compound & system & method & remark & result \\
\hline
gallium zinc oxide (amorphous, 1 Ga per 5 Zn) & O atom (bonded to 1 Ga and 3 Zn; 3.12 Å from the defect) at an O vacancy holding one H (charge -1; as H on metal; the missing O was bonded to 2 Ga and 1 Zn; nearest metals Ga at 1.4 Å, Ga at 1.6 Å, Zn at 1.7 Å, Zn at 3.2 Å and Zn at 3.3 Å) & LAK on r²SCAN geometries & such values missed their lab check; a learned potential made the glass; it may ionize in a larger cell; metals trap two of the electrons, and in HSE06 such forms are almost never as stable as charge +1 & quadrupole coupling C_Q of ¹⁷O 1.39 MHz \\
amorphous InGaZnO4 of low density (5.24 g/cm³) & Zn atom (neighbours O at 1.90, 1.97 and 1.98 Å; H at 1.72 Å; nearest metal Ga at 3.01 Å; 1.72 Å from the defect) at an O vacancy holding two H (charge 0; as two H on metals; the missing O was bonded to 1 In, 1 Ga and 1 Zn; nearest metals Ga at 1.7 Å, Zn at 2.0 Å, In at 2.6 Å, Zn at 3.0 Å and In at 3.6 Å) & r2SCAN & such values missed their lab check; a learned potential made the glass; includes a lasting rearrangement of the glass & quadrupole coupling C_Q of ⁶⁷Zn -15.3 MHz; field-gradient asymmetry η 0.45 \\
Ge(100)-(2×1):H,OH with one of each on every dimer and all OH along the same edge of the row & F atom (bonded to Ge of the surface) of reacted XeF2 (split into Xe (with no bond to the surface) and 2 × F (on Ge)), adsorbed at a surface density of 0.78 × 10¹⁴ per cm² & PBEsol ΔSCF on r²SCAN+rVV10 geometries & not checked against measurements; other products may be lower & core-level F 1s binding-energy shift (relative to F bonded to Xe in gaseous XeF2) -2.21 eV \\
elementary step CH$_{2}$C* → CHC* + H* on the Al/Cu-terminated η2-CuAl(001) surface, with cell axes ordered b < c < a & - & harmonic transition-state theory on rev-vdW-DF2 & this method missed its lab check on barriers & log10 of the forward rate constant in s⁻¹ (200 °C) 3.1; log10 of the forward rate constant in s⁻¹ (300 °C) 4.8; log10 of the forward rate constant in s⁻¹ (400 °C) 6.0; log10 of the backward rate constant in s⁻¹ (300 °C, per site at unit coverages) 7.9 \\